dehydrated amorphous SiO$_{2}$ with strained, exposed Si sites and 1.4 free OH/nm², surface O atom (bonded to Si, and to Zr of the adsorbate; 0.8 Å below the adsorbate-free surface's top heavy atom) beside reacted ZrCl4 (split into Cl3Zr (on O) and Cl (on Si)), surface coverage 0.69 nm⁻²
functional: PBEsol ΔSCF on r2SCAN+rVV10 geometries
remark: its lab check passed, but had no case like this; one small patch, and a learned potential made the glass; the surface is metastable, as it has a lower form; other products may be lower
core-level O 1s binding energy (from the vacuum level of the adsorbate-free surface, calibrated to one measured line): 537.47 eV
core-level O 1s binding-energy shift (relative to the substrate's own line): -0.71 eV

hydroxylated α-Al$_{2}$O$_{3}$(0001) (15.3 bridging OH/nm²), surface O atom (bonded to H and 2 Al, and to Al of the adsorbate; donating 2 H bonds to O; 0.1 Å above the adsorbate-free surface's top heavy atom) beside intact adsorbed AlHMe2, surface coverage 0.73 nm⁻²
functional: r2SCAN ΔSCF on r2SCAN+rVV10 geometries
remark: its lab check passed, but had no case like this
core-level O 1s binding energy (from the vacuum level of the adsorbate-free surface, calibrated to one measured line): 536.50 eV
core-level O 1s binding-energy shift (relative to the substrate's own line): 2.26 eV
initial-state part of the O 1s shift (relative to the substrate's own line): 1.76 eV
final-state (screening) part of the O 1s shift (relative to the substrate's own line): 0.50 eV

Mo(110)/amorphous SiO$_{2}$/Mo(110) with an excess of 1.8 O atoms nm⁻², mean line of the regular O atoms 3 to 5.5 Å from the metal in the amorphous SiO2 in a stack
functional: PBEsol ΔSCF on r2SCAN geometries
remark: one small model of the interface; the stack has a lower, rebuilt form; the oxide's binding energies are probably too high
core-level O 1s binding energy (from the Fermi level, calibrated to one measured line): 532.40 eV

hydroxylated monoclinic HfO$_{2}$($\bar{1}$11) surface (2.3 terminal OH/nm², 2.3 bridging OH/nm²), surface O atom (bonded to H and Hf, and to Ta of the adsorbate; 0.1 Å above the adsorbate-free surface's top heavy atom) beside intact adsorbed Ta(NMe2)5, surface coverage 0.76 nm⁻²
functional: HSE06 ΔSCF on r2SCAN+rVV10 geometries
remark: its lab check passed, but had no case like this; at best metastable, as a reacted form is lower
core-level O 1s binding energy (from the vacuum level of the adsorbate-free surface, calibrated to one measured line): 535.91 eV
core-level O 1s binding-energy shift (relative to the substrate's own line): 0.71 eV

clean (100)-oriented TiN surface, O atom (bonded to H and C, and to Ti of the surface; donating an H bond to O) of intact adsorbed acetylacetone (enol), surface coverage 0.86 nm⁻²
functional: r2SCAN ΔSCF on r2SCAN+rVV10 geometries
remark: its lab check passed, but had no case like this
core-level O 1s binding energy (from the Fermi level, calibrated to one measured line): 532.77 eV

bare NiAl(110), O atom (bonded to C and Si) of intact adsorbed Si(OEt)4, coverage 1.08 per nm²
functional: r2SCAN ΔSCF on r2SCAN+rVV10 geometries
remark: its lab check passed, but had no case like this; partly dissociated, with a bond stretched by over 18%; the hole is probably overscreened in this small cell
core-level O 1s binding energy (from the Fermi level, calibrated to one measured line): 532.18 eV

Ir(111), with a quarter layer of O in fcc hollows (2×2), surface O atom (bonded to Ir, and to C and Mo of the adsorbate; 0.9 Å above the adsorbate-free surface's top heavy atom) beside intact adsorbed Mo(CO)6, coverage 0.98 per nm²
functional: RPBE ΔSCF on r2SCAN+rVV10 geometries
remark: its lab check passed, but had no case like this; partly dissociated, with a bond stretched by over 18%; at best metastable, as a reacted form is lower; a bond of the surface opens
core-level O 1s binding energy (from the Fermi level, calibrated to one measured line): 532.00 eV

bare Cu(111), O atom (in MoO2; bonded to Mo) of the adsorbed product of the step MoO2Cl* → MoO2* + Cl* (earlier: MoO2Cl2 dissociates at its bond to Cl), coverage 1.14 per nm²
functional: r2SCAN ΔSCF on r2SCAN+rVV10 geometries
remark: its lab check passed, but had no case like this; the product may have lower forms
core-level O 1s binding energy (from the Fermi level, calibrated to one measured line): 529.12 eV

(0001)-oriented wurtzite-phase ZnO, surface-hydroxylated to 5.6 bridging OH groups/nm², O atom (in C2H5O3Zn; bonded to H and O; accepting an H bond from O, donating an H bond to O) of the adsorbed product of the step O-ZnEt* + O3 → O-Zn(CH2CH2-OOOH)* (earlier: ZnEt2 binds at O-H and loses Et as C2H6), surface coverage 0.92 nm⁻²
functional: HSE06 ΔSCF on r2SCAN+rVV10 geometries
remark: its lab check passed, but had no case like this; the slab has an unscreened polarization field; the slab's own field lowers the top's lines by roughly 0.2 eV against the substrate's; the product may have lower forms; less sure, as electrons probably drifted into a level that the hole pulls down
core-level O 1s binding energy (from the vacuum level of the adsorbate-free surface, calibrated to one measured line): 536.12 eV
core-level O 1s binding-energy shift (relative to the substrate's own line): 3.00 eV

amorphous InGaZnO4 with 6.9 OH per nm², surface O atom (bonded to H and Zn, and to Si of the adsorbate; donating an H bond to Cl; 0.4 Å above the adsorbate-free surface's top heavy atom) beside reacted SiMe3Cl (split into C3H9Si (on O) and Cl (on In)), coverage 0.86 per nm²
functional: HSE06 ΔSCF on r2SCAN+rVV10 geometries
remark: its lab check passed, but had no case like this; one small patch, and a learned potential made the glass; the surface is metastable, as it has a lower form; other products may be lower
core-level O 1s binding energy (from the vacuum level of the adsorbate-free surface, calibrated to one measured line): 537.59 eV
core-level O 1s binding-energy shift (relative to the substrate's own line): 3.06 eV

ZrO$_{2}$(001) (monoclinic, hydroxylated, bridging OH at 7.5 nm⁻²), surface O atom (bonded to 2 Zr, and to Mo of the adsorbate; 0.9 Å below the adsorbate-free surface's top heavy atom) beside the adsorbed product of the step O-H* + MoO2Cl2 → O-MoO2Cl* + HCl, surface coverage 0.93 nm⁻²
functional: HSE06 ΔSCF on r2SCAN+rVV10 geometries
remark: its lab check passed, but had no case like this; the product may have lower forms
core-level O 1s binding energy (from the vacuum level of the adsorbate-free surface, calibrated to one measured line): 534.58 eV
core-level O 1s binding-energy shift (relative to the substrate's own line): -0.46 eV

bare Ru(0001), O atom (in C3NiO3; bonded to C; O-C 1.14 Å) of the adsorbed product of the step Ni(CO)4 → Ni(CO)3* + CO*, coverage 0.99 per nm²
functional: RPBE ΔSCF on r2SCAN+rVV10 geometries
remark: its lab check passed, but had no case like this; the product may have lower forms
core-level O 1s binding energy (from the Fermi level, calibrated to one measured line): 532.30 eV